a (11-20)-oriented NbSiC2 surface in P3m1 (film 6.4 angstroms in thickness) was studied in DFT (PBE), where its mean density of states in a window of roughly ±0.2 eV centred on EF equals 0.323 states/eV per atom.

Within DFT (PBE), L11 NiCu is found to have a mean density of states in a window of roughly ±0.2 eV centred on EF of 0.847 states/eV per atom and a mean Fermi speed of 3.524 10⁵ m/s.

Within vdW-DF-cx, a (11-20)-oriented RhCo surface in P-6m2 (film 5.2 angstroms in thickness) is found to have a mean density of states in a window of roughly ±0.2 eV centred on EF of 1.592 states/eV per atom, a DOS spin polarization near EF of -28.55 % and a maximum site-projected spin moment of 1.970 μ_B.

Within DFT (PBEsol), a (1 1 0)-oriented bcc molybdenum surface (film 19.8 angstroms in thickness) is found to have a mean density of states in a window of roughly ±0.2 eV centred on EF of 0.751 states/eV per atom.

A sheet of W3ReS6Se2 in Cm (layer count 2) was studied in PBE+D3(BJ), where its mean density of states in a window of roughly ±0.2 eV centred on EF equals 0.353 states/eV per atom.

Within DFT (PBE), the (100) surface of TaWN2 in Imm2 (8.8 Å film) is found to have a mean density of states in a window of roughly ±0.2 eV centred on EF of 0.363 states/eV per atom.

a (1 0 0)-oriented WMo5 surface in C2/m (film 11.5 angstroms in thickness) was studied in rev-vdW-DF2, where its mean density of states in a window of roughly ±0.2 eV centred on EF equals 0.764 states/eV per atom.

Within revPBE, the (110) surface of W in Im-3m (6.7 Å film) is found to have a mean density of states in a window of roughly ±0.2 eV centred on EF of 0.844 states/eV per atom.

Within DFT (PBEsol), MoRe in R-3m is found to have a mean density of states in a window of roughly ±0.2 eV centred on EF of 0.912 states/eV per atom and a mean Fermi speed of 6.343 10⁵ m/s.

The (11-20) surface of WTiC2 in R-3m (7.6 Å film) was studied in DFT (r2SCAN), where its mean density of states in a window of roughly ±0.2 eV centred on EF equals 0.464 states/eV per atom.

a (1 1 1)-oriented bcc iron surface in Im-3m (film 6.4 angstroms in thickness) was studied in RPBE, where its mean density of states in a window of roughly ±0.2 eV centred on EF equals 1.151 states/eV per atom, its DOS spin polarization near EF equals 15.24 % and its maximum site-projected spin moment equals 2.788 μ_B.

Within DFT (r2SCAN), a (1 1 0)-oriented PdNiGeSi surface in Pmm2 (film 7.1 angstroms in thickness) is found to have a mean density of states in a window of roughly ±0.2 eV centred on EF of 0.374 states/eV per atom.